Simulation summary

formula, case, method, remark, result
H-covered InP(001)-2×2, "neutral Si atom on In's site, one H on each dimer, 1.39 nm² cell", HSE06-D3(BJ)//r²SCAN+rVV10, r2SCAN+rVV10 missed its lab check, segregation energy from the tenth atomic layer to the second atomic layer (negative if favourable) -0.39 eV; segregation energy from the tenth atomic layer to the fourth atomic layer (negative if favourable) -0.57 eV; segregation energy from the tenth atomic layer to the sixth atomic layer (negative if favourable) -0.13 eV
H-passivated InP(001) with a 2×2 reconstruction, "neutral Be atom on In's site, one H on each dimer, 1.39 nm² cell", r²SCAN+rVV10, this method missed its lab check; a carrier lies partly on the slab's underside; may include the trapping of the dopant's carrier, segregation energy from the tenth atomic layer to the second atomic layer (negative if favourable) 0.03 eV; segregation energy from the tenth atomic layer to the fourth atomic layer (negative if favourable) -0.38 eV; segregation energy from the tenth atomic layer to the sixth atomic layer (negative if favourable) -0.04 eV; segregation energy from the tenth atomic layer to the eighth atomic layer (negative if favourable) -0.09 eV
H-covered InP(001)-2×2, "neutral Al atom on In's site, one H on each dimer, 1.39 nm² cell", r²SCAN+rVV10, this method missed its lab check, segregation energy from the tenth atomic layer to the second atomic layer (negative if favourable) 0.12 eV; segregation energy from the tenth atomic layer to the fourth atomic layer (negative if favourable) -0.20 eV; segregation energy from the tenth atomic layer to the sixth atomic layer (negative if favourable) 0.00 eV; segregation energy from the tenth atomic layer to the eighth atomic layer (negative if favourable) -0.06 eV
H-passivated GaP(001) with a 2×2 reconstruction, "neutral Zn atom on Ga's site, one H on each dimer, 1.18 nm² cell", HSE06-D3(BJ)//r²SCAN+rVV10, r2SCAN+rVV10 missed its lab check, segregation energy from the tenth atomic layer to the second atomic layer (negative if favourable) -0.25 eV; segregation energy from the tenth atomic layer to the fourth atomic layer (negative if favourable) -0.20 eV; segregation energy from the tenth atomic layer to the sixth atomic layer (negative if favourable) 0.02 eV; segregation energy from the tenth atomic layer to the eighth atomic layer (negative if favourable) -0.01 eV